Calculated properties

| formula | symmetry | system | functional | remark | result |
|---|---|---|---|---|---|
| chalcopyrite BeSiN2 | I-42d | +1% biaxial strain in the (110) plane | DFT-PBEsol | - | strain energy 2.816 meV/atom; average in-plane normal stress (+ tensile, − compressive) 5.514 GPa |
| Mg2Pb3S3Se2 | R-3m | (10-10) biaxial strain, ε = -1% | MACE-MPA-0 (machine-learned potential) | - | strain energy 1.324 meV/atom; average in-plane normal stress (+ tensile, − compressive) -0.868 GPa |
| Ga3AlP2As2 | R3m | +2% biaxial strain in the (11-20) plane | DFT (LDA) | - | strain energy 8.955 meV/atom; average in-plane normal stress (+ tensile, − compressive) 3.341 GPa |
| AlPS3Se | P1 | +1.6% biaxial strain in (001), no Poisson relaxation | DFT-r2SCAN | - | strain energy 1.780 meV/atom; average in-plane normal stress (+ tensile, − compressive) 0.717 GPa |
| SnPbGe2Si8 | P1 | (010) biaxial strain, ε = -1.2% | DFT-PBEsol | - | strain energy 3.242 meV/atom; average in-plane normal stress (+ tensile, − compressive) -1.923 GPa |
| Ti | P6/mmm | [1-100] axis strained uniaxially by +1.2% | spline MEAM (force field) | - | strain energy 0.914 meV/atom; σ_uniaxial (tensile > 0) 1.393 GPa |
| CsPbTlCl6 | P312 | (11-20) biaxial strain, ε = +1% | DFT (LDA) | doubtful: it relaxed to a cell whose proportions differ from the given one's by over 8% | strain energy 0.071 meV/atom; average in-plane normal stress (+ tensile, − compressive) 0.040 GPa |
| Pb4SSe2Te | P4/mmm | +0.5% biaxial strain in the (001) plane | AM05 | - | strain energy 0.522 meV/atom; average in-plane normal stress (+ tensile, − compressive) 0.641 GPa |
| Sc2InAlN4 | Pm | +1.5% biaxial strain in (010), no Poisson relaxation | DFT-r2SCAN | - | strain energy 5.835 meV/atom; average in-plane normal stress (+ tensile, − compressive) 4.798 GPa |
| LuScTe2BrCl | Pmm2 | (001) biaxial strain, ε = +3% | r2SCAN+D3(BJ) | - | strain energy 16.56 meV/atom; average in-plane normal stress (+ tensile, − compressive) 2.689 GPa |
| gray tin (Sn) | - | strained +4.5% in shear between [110] and [001] | GFN1-xTB (tight binding) | - | strain energy 6.255 meV/atom; σ_shear 1.144 GPa |
| LiNbO3-type ZnGeO3 | R3c | strained +1.8% in shear between [1-100] and [11-20] | DFT-r2SCAN | - | strain energy 1.183 meV/atom; σ_shear 2.221 GPa |